Compound & Space group & System & Theory & Remark & Result \\
\hline
Ca12Sn2SiGeO4 & #25 & - & SevenNet-l3i5+D3(BJ) (machine-learned potential) & - & polycrystalline transverse sound velocity 3.361 km s⁻¹; θD^el 402.3 K \\
thallium nickelate(100) surface & #62 & 10.6 Å thick & r²SCAN & - & work function Φ 6.14 eV \\
Ti3CN2 & #129 & - & MACE-MPA-0 (machine-learned potential) & without LO-TO splitting & maximum zone-center phonon frequency (no LO-TO splitting) 642 cm⁻¹ \\
WMoCrC3 & #174 & Ti_Cr center, 1 of 6 replaced & r²SCAN & - & unit cell dimension a 4.955 Å; c lattice constant 2.774 Å; average distance from the dopant site to its 6 nearest neighbors 2.177 Å; relative variation of the volume per atom 1.260 % \\
In3GaAs3Sb & #160 & neutral V_Ga center, pure-element reservoirs, 32-atom supercell & GGA-PBEsol & doubtful & ΔEf 2.23 eV \\
TiVO4 & #11 & - & HISS & doubtful & harmonic average of the effective mass of holes over crystal directions 4.663 m₀ \\
TiNb3CN3 & R3m & (11-20) surface, 7.7 Å film & GGA-PBEsol & - & surface energy γ 2.78 J/m² \\
TaRh2(100) surface & #65 & 7.8 Å thick & BEEF-vdW & doubtful: it includes the strain energy of another functional's geometry & surface energy γ 2.65 J/m² \\
Ba3Ge4 & Immm & (010) surface, 12.4 Å film & GGA-PBEsol & - & surface energy γ 0.81 J/m² \\
La2NiS(001) surface & #63 & 6.2 Å thick & r²SCAN & - & work function Φ 2.76 eV \\
Ba4NiPt7P12 & #2 & - & GGA-PBEsol & - & ρ 7.412 g/cm^3; mean nearest-neighbor separation 2.385 Å; unit cell dimension a 5.730 Å; length of lattice vector b 8.205 Å; c lattice constant 11.65 Å; Pt–neighbour distance averaged over the 4 closest atoms 2.332 Å \\
ZrIrAs(10-10) surface & #189 & 5.7 Å thick & HSE & doubtful: the cells may differ in a second way, such as a distortion that only some of them made, so their differences needn't come from the stated change & density of states within about 0.2 eV of the Fermi energy 0.495 states/eV per atom \\
SnGe3C2(11-20) surface & #156 & 5.4 Å thick & HSE & - & work function Φ 4.56 eV \\
Ta2NbGe2 & P4/mbm & (100) surface, 10.2 Å film & vdW-DF2 & - & surface energy γ 1.51 J/m² \\
CoPtNi2Al4 & I4/mmm & - & r²SCAN & - & density of states within about 0.4 eV of the Fermi energy 0.346 states/eV per atom; spin polarisation in the vicinity of the Fermi level -6.42 %; max. atomic spin moment ms 1.293 μ_B \\
CaS2C2O6F6 & #148 & atomically thin sheet, 1L nanosheet & HSE06+D3 & doubtful: two programs disagree under rVV10 & theoretical band gap 8.52 eV \\